DFT results

crystal & space group & system & theory & remark & result \\
\hline
amorphous 5:1:3 indium-gallium-zinc oxide & - & O atom (bonded to 4 In at 2.14 to 2.29 Å), defect-free, melt-quenched sample 5 & LAK on r²SCAN geometries & such values missed their lab check; a learned potential made the glass; the sign means little, as η is near 1 & oxygen-17 quadrupolar coupling C_Q 3.54 MHz \\
Hf on Ga's site near the interface of amorphous HfO2 on amorphous InGaZnO4 & - & 2.2 Å into the amorphous InGaZnO4 from interface 1, at a site bonded to 5 O & HSE06 hybrid DFT & one site in one model & net spin moment of the cell at charge +1 0.00 μB; distance from the Hf atom to its nearest bonded neighbor, O, in the +1 charge state 1.925 Å; q$_{IAO}$(Hf), charge state +1 1.54 e \\
hydroxylated (0001) surface of α-Al$_{2}$O$_{3}$ at a bridging OH coverage of 15.3 nm⁻² & - & band of the O-H stretch of OH bonded to two Al (one mode per cell) at the reacting site before the step O-SiMe3* + TiCl4 → O-TiCl3* + SiMe3Cl (earlier: SiMe3(NMe2) binds at O-H and loses NMe2 as HNMe2), A$_{cell}$ = 1.4 nm² & DFT (PBEsol) & not checked against measurements; rough, from few k-points & sum of the two in-plane components of the infrared intensity per cell 44 km/mol \\
monoclinic ZrO2 & P21/c & Cl on O's site, on the O site with 3 Zr neighbours at a mean 2.09 Å, net spin 0 μB at charge +1 and 1 μB at charge 0 & HISS & such values missed their lab check & E$_{rel}$ (q = +1, from the q = 0 geometry) 0.99 eV; Huang–Rhys factor on the q = +1 potential energy surface, starting from the q = 0 structure 19; effective phonon energy ħΩ in charge state +1, along the +1/0 configuration coordinate 44 meV; effective phonon energy ħΩ in charge state 0, along the +1/0 configuration coordinate 40 meV \\
RuAl(110) slab with one Ta atom substituted at the Al site 4.2 Å below its Al/Ru-terminated surface & - & - & r²SCAN+rVV10 on rescaled rev-vdW-DF2 geometries & the same calculation in rev-vdW-DF2 missed its lab check on pure metals; the slab may have a lower magnetic state & ΔE$_{sub}$ (Ta from Ta(s), Al to Al(s)) -0.52 eV \\
substitutional Sb on the Ru site in amorphous Ru$_{46}$W$_{28}$N$_{26}$ & - & site-averaged & r2SCAN meta-GGA & not checked against measurements; a learned potential made the glass; only 1 site gave a value; sites were chosen for an easy hop of the host's atom & binding energy to a neighboring Ru vacancy (positive = attractive) 0.47 eV \\
clean β-Si$_{3}$N$_{4}$(0001) surface & - & surface N atom (bonded to 2 Si, and to Si of the adsorbate; 0.2 Å below the adsorbate-free surface's top heavy atom) beside reacted SiHCl3 (split into Cl2HSi (on N and Si) and Cl (on Si)), adsorbate coverage of 0.67 per nm² & r²SCAN on r²SCAN+rVV10 geometries & the surface is metastable, as it has a lower form; other products may be lower & ground-state Bader charge of N -2.29 e; Bader charge of N with the core hole (hole charge included) -1.72 e \\
reaction Mo(PhMe)2* → Mo(cyclo[C(CH2)CHCHCHCHCH])(PhMe)* + H* on Mo(110) precovered with 1.1 PhMe per nm² & - & lateral cell area: 1.75 nm² & optB88-vdW//rev-vdW-DF2 & the same calculation in rev-vdW-DF2 missed its lab check on clean surfaces' barriers; the barrier may be far too high, as the path may not begin at the reactant's lowest pose; any barrier to entering the layer is left out & apparent activation barrier, referenced to the gas-phase reactant -1.19 eV \\